DFT results

Li3Mg5GeBi3 (space group R3m)
functional: r2SCAN+rVV10
Ge 4s electron count per atom (filled states): 1.7
germanium 4s band centre (filled states only, valence band top at zero): -8.28 eV
Ge 4p electron count per atom (filled states): 4.6
germanium 4p band centre (filled states only, valence band top at zero): -1.96 eV
Bi 6s electron count per atom (filled states): 1.8
bismuth 6s band centre (filled states only, valence band top at zero): -10.70 eV

FrLiMnSe2 (space group I-4m2)
functional: r2SCAN+rVV10
Mn 3d electron count per atom (filled states): 5.4
manganese 3d band centre (filled states only, valence band top at zero): -2.44 eV
Se 4p electron count per atom (filled states): 5.2
selenium 4p band centre (filled states only, valence band top at zero): -1.98 eV

TaNbCAs (space group P63mc)
functional: r2SCAN meta-GGA
Ta 5d electron count per atom (filled states): 3.9
centroid of the occupied Ta 5d PDOS (E_F = 0): -4.13 eV
Nb 4d electron count per atom (filled states): 4.1
centroid of the occupied Nb 4d PDOS (E_F = 0): -3.85 eV
C 2p electron count per atom (filled states): 3.3
centroid of the occupied C 2p PDOS (E_F = 0): -5.04 eV

La2NiIr4As3 (space group P-4m2)
functional: r2SCAN meta-GGA
Ir 5d electron count per atom (filled states): 7.9
centroid of the occupied Ir 5d PDOS (E_F = 0): -3.26 eV
As 4s electron count per atom (filled states): 1.5
centroid of the occupied As 4s PDOS (E_F = 0): -12.45 eV
As 4p electron count per atom (filled states): 3.5
centroid of the occupied As 4p PDOS (E_F = 0): -5.02 eV

Ca2YPt4Ge3 (space group P-4m2)
functional: r2SCAN meta-GGA
Y 4d electron count per atom (filled states): 2.2
centroid of the occupied Y 4d PDOS (E_F = 0): -2.98 eV
Pt 5d electron count per atom (filled states): 9.1
centroid of the occupied Pt 5d PDOS (E_F = 0): -3.74 eV
Ge 4s electron count per atom (filled states): 1.5
centroid of the occupied Ge 4s PDOS (E_F = 0): -9.27 eV

La2YPd2 (space group P4/mbm)
functional: r2SCAN meta-GGA
Pd 4d electron count per atom (filled states): 9.2
centroid of the occupied Pd 4d PDOS (E_F = 0): -3.43 eV

Yb3GeO (space group Pnma)
functional: r2SCAN meta-GGA
Ge 4p electron count per atom (filled states): 3.0
centroid of the occupied Ge 4p PDOS (E_F = 0): -2.37 eV
O 2p electron count per atom (filled states): 4.9
centroid of the occupied O 2p PDOS (E_F = 0): -6.03 eV

Ca8PtAg2 (space group Cm)
functional: r2SCAN meta-GGA
Pt 5d electron count per atom (filled states): 9.5
centroid of the occupied Pt 5d PDOS (E_F = 0): -3.22 eV
Ag 4d electron count per atom (filled states): 9.9
centroid of the occupied Ag 4d PDOS (E_F = 0): -5.08 eV

Sn4S5 (space group I4/m)
functional: r2SCAN+rVV10
Sn 5s electron count per atom (filled states): 1.7
centroid of the occupied Sn 5s PDOS (E_F = 0): -6.09 eV
Sn 5p electron count per atom (filled states): 1.8
S 3p electron count per atom (filled states): 4.6
centroid of the occupied S 3p PDOS (E_F = 0): -3.51 eV

MgAu3In (space group Cm)
functional: r2SCAN meta-GGA
Au 5d electron count per atom (filled states): 9.7
centroid of the occupied Au 5d PDOS (E_F = 0): -5.03 eV
In 5s electron count per atom (filled states): 1.4
centroid of the occupied In 5s PDOS (E_F = 0): -6.19 eV
In 5p electron count per atom (filled states): 2.7
centroid of the occupied In 5p PDOS (E_F = 0): -3.98 eV

Sr4CuIn3 (space group Pmm2)
functional: r2SCAN meta-GGA
Cu 3d electron count per atom (filled states): 9.8
centroid of the occupied Cu 3d PDOS (E_F = 0): -2.77 eV
In 5s electron count per atom (filled states): 1.5
centroid of the occupied In 5s PDOS (E_F = 0): -5.27 eV
In 5p electron count per atom (filled states): 3.0
centroid of the occupied In 5p PDOS (E_F = 0): -1.34 eV

Pt2AuZn7 (space group P3m1)
functional: r2SCAN meta-GGA
Pt 5d electron count per atom (filled states): 9.4
centroid of the occupied Pt 5d PDOS (E_F = 0): -3.44 eV
Au 5d electron count per atom (filled states): 9.8
centroid of the occupied Au 5d PDOS (E_F = 0): -5.33 eV
Zn 3d electron count per atom (filled states): 10
centroid of the occupied Zn 3d PDOS (E_F = 0): -7.46 eV

Au4InBi (space group F-43m)
functional: r2SCAN meta-GGA
Bi 6s electron count per atom (filled states): 1.9
centroid of the occupied Bi 6s PDOS (E_F = 0): -10.69 eV
Bi 6p electron count per atom (filled states): 3.1
centroid of the occupied Bi 6p PDOS (E_F = 0): -3.24 eV

ScNb5Mo6 (space group Immm)
functional: r2SCAN meta-GGA
Sc 3d electron count per atom (filled states): 1.8
centroid of the occupied Sc 3d PDOS (E_F = 0): -1.49 eV
Nb 4d electron count per atom (filled states): 4.2
centroid of the occupied Nb 4d PDOS (E_F = 0): -2.05 eV
Mo 4d electron count per atom (filled states): 5.3
centroid of the occupied Mo 4d PDOS (E_F = 0): -1.88 eV

LaAgGa (space group Imm2)
functional: r2SCAN meta-GGA
La 5d electron count per atom (filled states): 2.1
centroid of the occupied La 5d PDOS (E_F = 0): -2.30 eV
La 4f electron count per atom (filled states): 0.2
centroid of the occupied La 4f PDOS (E_F = 0): -1.56 eV
Ag 4d electron count per atom (filled states): 9.7
centroid of the occupied Ag 4d PDOS (E_F = 0): -5.28 eV

FeB4O7 (space group P21/m)
functional: r2SCAN+U
Fe 3d electron count per atom (filled states): 6.2
iron 3d band centre (filled states only, valence band top at zero): -3.44 eV
B 2p electron count per atom (filled states): 1.1
boron 2p band centre (filled states only, valence band top at zero): -7.83 eV
O 2p electron count per atom (filled states): 4.9
oxygen 2p band centre (filled states only, valence band top at zero): -5.58 eV

La4Al6O15 (space group C2/c)
functional: r2SCAN meta-GGA
O 2p electron count per atom (filled states): 5.0
oxygen 2p band centre (filled states only, valence band top at zero): -1.73 eV

Er3SiO4(SeO3)2F (space group Pnna)
functional: r2SCAN meta-GGA
Er 5d electron count per atom (filled states): 1.1
erbium 5d band centre (filled states only, valence band top at zero): -3.05 eV
Si 3p electron count per atom (filled states): 0.9
silicon 3p band centre (filled states only, valence band top at zero): -3.53 eV
Se 4p electron count per atom (filled states): 2.1
selenium 4p band centre (filled states only, valence band top at zero): -4.78 eV

RuPt6Zn (space group P4/mmm)
functional: r2SCAN meta-GGA
Ru 4d electron count per atom (filled states): 7.1
centroid of the occupied Ru 4d PDOS (E_F = 0): -3.14 eV
Pt 5d electron count per atom (filled states): 9.0
centroid of the occupied Pt 5d PDOS (E_F = 0): -3.55 eV
Zn 3d electron count per atom (filled states): 10
centroid of the occupied Zn 3d PDOS (E_F = 0): -7.28 eV

AgZnSb (space group Aem2)
functional: r2SCAN meta-GGA
Ag 4d electron count per atom (filled states): 9.9
centroid of the occupied Ag 4d PDOS (E_F = 0): -5.17 eV
Zn 3d electron count per atom (filled states): 10
centroid of the occupied Zn 3d PDOS (E_F = 0): -7.94 eV
Sb 5s electron count per atom (filled states): 1.8
centroid of the occupied Sb 5s PDOS (E_F = 0): -9.91 eV

Y5Zn2Se2 (space group Cmce)
functional: r2SCAN meta-GGA
Y 4d electron count per atom (filled states): 2.3
centroid of the occupied Y 4d PDOS (E_F = 0): -1.99 eV
Zn 3d electron count per atom (filled states): 9.9
centroid of the occupied Zn 3d PDOS (E_F = 0): -7.02 eV
Se 4p electron count per atom (filled states): 4.6
centroid of the occupied Se 4p PDOS (E_F = 0): -4.82 eV

ordered Hf0.5Ti0.5Ga (space group P4/mmm)
functional: r2SCAN meta-GGA
Hf 5d electron count per atom (filled states): 3.2
centroid of the occupied Hf 5d PDOS (E_F = 0): -2.26 eV
Ti 3d electron count per atom (filled states): 2.9
centroid of the occupied Ti 3d PDOS (E_F = 0): -1.49 eV
Ga 4s electron count per atom (filled states): 1.1
centroid of the occupied Ga 4s PDOS (E_F = 0): -7.00 eV

Ba11Nb6S28 (space group P1)
functional: r2SCAN+rVV10
Ba 5p electron count per atom (filled states): 6.0
barium 5p band centre (filled states only, valence band top at zero): -12.55 eV
Nb 4d electron count per atom (filled states): 3.8
S 3p electron count per atom (filled states): 4.8
sulfur 3p band centre (filled states only, valence band top at zero): -2.40 eV

SrRh2SnSb (space group P4/nmm)
functional: r2SCAN meta-GGA
Sb 5s electron count per atom (filled states): 1.6
centroid of the occupied Sb 5s PDOS (E_F = 0): -10.23 eV
Sb 5p electron count per atom (filled states): 3.6
centroid of the occupied Sb 5p PDOS (E_F = 0): -3.79 eV

CaPd4Sn12 (space group Im-3)
functional: r2SCAN meta-GGA
Pd 4d electron count per atom (filled states): 9.3
centroid of the occupied Pd 4d PDOS (E_F = 0): -3.66 eV
Sn 5s electron count per atom (filled states): 1.5
centroid of the occupied Sn 5s PDOS (E_F = 0): -6.99 eV
Sn 5p electron count per atom (filled states): 2.5
centroid of the occupied Sn 5p PDOS (E_F = 0): -2.75 eV

Tl3PaI2Cl6 (space group C2/m)
functional: r2SCAN+rVV10
I 5p electron count per atom (filled states): 5.3
iodine 5p band centre (filled states only, valence band top at zero): -0.86 eV
Cl 3p electron count per atom (filled states): 5.2
chlorine 3p band centre (filled states only, valence band top at zero): -3.45 eV

cubic perovskite TlMnF3
functional: r2SCAN+U
Tl 6s electron count per atom (filled states): 1.9
thallium 6s band centre (filled states only, valence band top at zero): -3.13 eV
Tl 6p electron count per atom (filled states): 0.5
thallium 6p band centre (filled states only, valence band top at zero): -4.26 eV
Mn 3d electron count per atom (filled states): 5.1
manganese 3d band centre (filled states only, valence band top at zero): -1.50 eV

BaRhIn4 (space group Cmcm)
functional: r2SCAN meta-GGA
Ba 5p electron count per atom (filled states): 5.9
centroid of the occupied Ba 5p PDOS (E_F = 0): -13.40 eV
Rh 4d electron count per atom (filled states): 8.5
centroid of the occupied Rh 4d PDOS (E_F = 0): -2.06 eV
In 5s electron count per atom (filled states): 1.2
centroid of the occupied In 5s PDOS (E_F = 0): -5.20 eV

Cs2SeI (space group I4/mmm)
functional: r2SCAN+rVV10
Cs 5p electron count per atom (filled states): 6.0
cesium 5p band centre (filled states only, valence band top at zero): -8.73 eV
Se 4p electron count per atom (filled states): 4.8
selenium 4p band centre (filled states only, valence band top at zero): -1.60 eV
I 5p electron count per atom (filled states): 5.7
iodine 5p band centre (filled states only, valence band top at zero): -2.13 eV

YbNiIn2 (space group Cmcm)
functional: r2SCAN meta-GGA
Yb 5d electron count per atom (filled states): 1.9
centroid of the occupied Yb 5d PDOS (E_F = 0): -3.24 eV
Yb 4f electron count per atom (filled states): 13.7
centroid of the occupied Yb 4f PDOS (E_F = 0): -0.27 eV
Ni 3d electron count per atom (filled states): 8.9
centroid of the occupied Ni 3d PDOS (E_F = 0): -1.64 eV

Ba6BiSe4 (space group Cmcm)
functional: r2SCAN+rVV10
Ba 5p electron count per atom (filled states): 6.0
centroid of the occupied Ba 5p PDOS (E_F = 0): -14.38 eV
Bi 6s electron count per atom (filled states): 1.8
centroid of the occupied Bi 6s PDOS (E_F = 0): -10.13 eV
Bi 6p electron count per atom (filled states): 4.9
centroid of the occupied Bi 6p PDOS (E_F = 0): -1.64 eV

Ti3TaRu4 (space group I4/mmm)
functional: r2SCAN meta-GGA
Ti 3d electron count per atom (filled states): 2.7
centroid of the occupied Ti 3d PDOS (E_F = 0): -3.06 eV
Ta 5d electron count per atom (filled states): 3.8
centroid of the occupied Ta 5d PDOS (E_F = 0): -3.78 eV
Ru 4d electron count per atom (filled states): 7.4
centroid of the occupied Ru 4d PDOS (E_F = 0): -3.50 eV